Calculated properties

| Crystal | System | Method | Remark | Minimum ALD-window substrate temperature (50–400 °C scanned) [°C] |
|---|---|---|---|---|
| thermal ALD of Cu on Cu(111) from Cu(acac)2, then chd | doses: 10 Pa for 2 s then 100 Pa for 10 s, with 5 s purges, acac: acetylacetonate, chd: 1,3-cyclohexadiene | a mean-field microkinetic model on optB88-vdW//rev-vdW-DF2 (worse than guessing on published processes) | this model missed its lab check; the precursor already loosens a ligand as it lands; the model has no sink for the precursor's carbon, so any that stays limits growth; the window has gaps | 100 |
| Rh growth on Rh(100) by thermal ALD with (1,3-cyclohexadiene)(ethylcyclopentadienyl)rhodium followed by O$_{3}$ | doses: 10 Pa for 2 s then 100 Pa for 10 s, with 5 s purges, chd: 1,3-cyclohexadiene | a mean-field microkinetic model on rev-vdW-DF2 (worse than guessing on published processes) | this model missed its lab check; the model has no sink for the precursor's carbon, so any that stays limits growth; saturation is unsure, as dense layers rebuild the surface; the precursor may go on decomposing, so the real window may end far lower; the film may be impure | 175 |